First-principles data

When C$_{17}$H$_{22}$O$_5$S (P1) (P = 3 GPa) is calculated with RS-DDH, the computed smallest direct gap is 5.787 eV.